Calculated properties

Q: What does hybrid DFT (HSE06) give for RhPrGe$_3$ in I4mm?
A: The undoped electrical conductivity over relaxation time along the a axis at room temperature is 400 ×10¹⁸ per Ω m s, the undoped electrical conductivity over relaxation time along the a axis at 600 K is 410 ×10¹⁸ per Ω m s, the undoped electrical conductivity over relaxation time along the a axis at 900 K is 410 ×10¹⁸ per Ω m s, the c-axis electrical conductivity per relaxation time σ/τ of the undoped material at room temperature is 360 ×10¹⁸ per Ω m s, the c-axis electrical conductivity per relaxation time σ/τ of the undoped material at 600 K is 370 ×10¹⁸ per Ω m s and the c-axis electrical conductivity per relaxation time σ/τ of the undoped material at 900 K is 370 ×10¹⁸ per Ω m s.

Q: What does HSE06 + SOC give for half-Heusler SnNiTi?
A: The σ/τ (undoped, 300 K) is 6e-05 ×10¹⁸ per Ω m s, the σ/τ (undoped, 600 K) is 0.053 ×10¹⁸ per Ω m s and the σ/τ (undoped, 900 K) is 0.64 ×10¹⁸ per Ω m s.

Task: estimate the r2SCAN + SOC result for ordered SnSe$_{1.5}$S$_{0.5}$ in P$\bar{1}$ (remark: The undoped crystal's own electrons and holes change the coefficient by 10 μV/K or more up to 10¹⁸ per cm³ at 600 K and up to 10¹⁹ at 900 K, and the second set's often at heavier doping and lower temperature too. Those values, of which some even have their sign reversed, hang on the gap, and on giving electrons and holes the same relaxation time. r2SCAN usually makes a gap too narrow. HSE06 gives these bands a gap of 1.06 eV).
Answer: intrinsic conductivity normalised by the scattering time τ along the axis of highest σ at 600 K 0.020 ×10¹⁸ per Ω m s, intrinsic conductivity normalised by the scattering time τ along the axis of highest σ at 900 K 0.36 ×10¹⁸ per Ω m s, intrinsic conductivity per relaxation time σ/τ at 600 K along the second most conductive axis 0.018 ×10¹⁸ per Ω m s, intrinsic conductivity per relaxation time σ/τ at 900 K along the second most conductive axis 0.34 ×10¹⁸ per Ω m s, lowest principal conductivity over scattering time at 600 K without doping 0.013 ×10¹⁸ per Ω m s and lowest principal conductivity over scattering time at 900 K without doping 0.23 ×10¹⁸ per Ω m s

Task: estimate the r2SCAN + SOC result for Al2SiSe in I-42d.
Answer: σ/τ (undoped, 900 K) 0.0018 ×10¹⁸ per Ω m s

Task: estimate the HSE06 + SOC result for ordered Sr$_{0.2}$Ca$_{0.8}$Te in I4/mmm.
Answer: undoped electrical conductivity over relaxation time along the a axis at 900 K 2.9e-05 ×10¹⁸ per Ω m s and c-axis electrical conductivity per relaxation time σ/τ of the undoped material at 900 K 2.3e-05 ×10¹⁸ per Ω m s

Q: What does r2SCAN + SOC give for CdAg$_2$O$_4$ in I4$_1$/a (remark: The undoped crystal's own electrons and holes change the coefficient by 10 μV/K or more up to 10¹⁹ per cm³ at 900 K, and the second set's often at heavier doping and lower temperature too. Those values, of which some even have their sign reversed, hang on the gap, and on giving electrons and holes the same relaxation time. r2SCAN usually makes a gap too narrow. HSE06 gives these bands a gap of 2.15 eV; The holes are so heavy that they may hop rather than move in bands, which the calculation assumes)?
A: The undoped electrical conductivity over relaxation time along the a axis at 600 K is 0.00050 ×10¹⁸ per Ω m s, the undoped electrical conductivity over relaxation time along the a axis at 900 K is 0.026 ×10¹⁸ per Ω m s, the c-axis electrical conductivity per relaxation time σ/τ of the undoped material at 600 K is 0.00023 ×10¹⁸ per Ω m s and the c-axis electrical conductivity per relaxation time σ/τ of the undoped material at 900 K is 0.015 ×10¹⁸ per Ω m s.

Task: estimate the HSE06 + SOC result for AsSeS in C2/m.
Answer: σ/τ (undoped, 600 K) 0.012 ×10¹⁸ per Ω m s and σ/τ (undoped, 900 K) 0.23 ×10¹⁸ per Ω m s

Q: What does r2SCAN + SOC give for CdInPSe in R3m (remark: The undoped crystal's own electrons and holes change the coefficient by 10 μV/K or more up to 10¹⁸ per cm³ at 900 K, and the second set's often at heavier doping and lower temperature too. Those values hang on the gap, and on giving electrons and holes the same relaxation time. r2SCAN usually makes a gap too narrow. HSE06 gives these bands a gap of 1.29 eV)?
A: The undoped electrical conductivity over relaxation time along the a axis at 600 K is 0.00042 ×10¹⁸ per Ω m s, the undoped electrical conductivity over relaxation time along the a axis at 900 K is 0.017 ×10¹⁸ per Ω m s, the c-axis electrical conductivity per relaxation time σ/τ of the undoped material at 600 K is 0.00037 ×10¹⁸ per Ω m s and the c-axis electrical conductivity per relaxation time σ/τ of the undoped material at 900 K is 0.015 ×10¹⁸ per Ω m s.